Simulation summary

## WTi3S3Se5 in Pm
PBE+D3(BJ) results
density of states N(E) averaged over approximately E_F ± 0.4 eV: 0.515 states/eV per atom

## trinickel tetrasulfide in Fd-3m, +3% axial strain along [111] at fixed cross-section
DFT-r2SCAN results
density of states N(E) averaged over approximately E_F ± 0.4 eV: 0.598 states/eV per atom
E(ε) − E(0): 7.872 meV/atom
uniaxial stress σ (positive in tension): 5.554 GPa

## ordered In0.5Al0.5Sb in Cm
DFT (LDA) results
density of states N(E) averaged over approximately E_F ± 0.4 eV: 0.524 states/eV per atom

## YGe3 in Cmcm, biaxial ε_∥ = -3%, (001) plane
DFT-r2SCAN results
longest Ge–X distance (X = first-shell neighbor): 2.970 Å
out-of-plane strain normal to (001): 2.034 %

## SnSi2O6 in C2, biaxial ε_∥ = -1.5%, (001) plane
DFT-PBE results
electron effective mass m*: 0.63 m_e

## hexagonal close-packed lithium metal, (11-20)-plane biaxial strain: +3.6%, cell clamped out of plane
DFT-PBEsol results
mean nearest-neighbor separation: 3.060 Å
smallest first-neighbour distance of lithium: 3.060 Å
longest Li–X distance (X = first-shell neighbor): 3.162 Å

## ordered Zr0.25Ti0.75MoSi2 in C2, under uniaxial strain of -1.5% in the [100] direction
MACE-MPA-0 (machine-learned potential) results
remark: doubtful: it relaxed to a cell whose proportions differ from the given one's by over 8%
average volume per atom: 15.6 A^3/atom

## 2H-CuAlO2 in P63/mmc
DFT-PBEsol results
VRH shear modulus G: 83.11 GPa
polycrystalline Young's modulus (Hill): 216.4 GPa
elastic stiffness constant C11: 300.4 GPa
elastic stiffness constant C12: 77.24 GPa
elastic stiffness constant C13: 94.60 GPa

## ordered In0.5Al0.5P0.5Sb0.5 in P3m1, with the lattice vectors of InAlAsSb
PBE+D3(BJ) results
elastic stiffness constant C44: 22.94 GPa
Hill-averaged Poisson ratio: 0.237
polycrystalline longitudinal sound velocity: 4.418 km/s
shear sound speed (polycrystalline): 2.592 km/s
Debye temperature from elastic constants: 278.6 K

## boron phosphide, 2D sheet
DFT-PBE results
E_f: -0.05 eV/atom

## Ru5Pt in P-6m2
DFT-PBE results
density of states N(E) averaged over approximately E_F ± 0.2 eV: 0.899 states/eV per atom

## In6P2As3Sb in P3m1
SCAN results
density of states N(E) averaged over approximately E_F ± 0.4 eV: 0.425 states/eV per atom

## Ge2SbBiTe5 in P3m1
r2SCAN+rVV10 results
average volume per atom: 30.7 A^3/atom

## Al4C2Si in R3m
PET-MAD-S 1.6 (machine-learned potential) results
remark: doubtful: it relaxed to a cell whose proportions differ from the given one's by over 8%
E_f: 0.13 eV/atom

## In2BiSe4 in P4/nnc
DFT-r2SCAN results
electron effective mass m*: 0.32 m_e

## ordered PbS0.375Se0.625 in Pm, biaxial ε_∥ = +0.8%, (001) plane
rev-vdW-DF2 results
remark: doubtful
electron effective mass m*: 0.14 m_e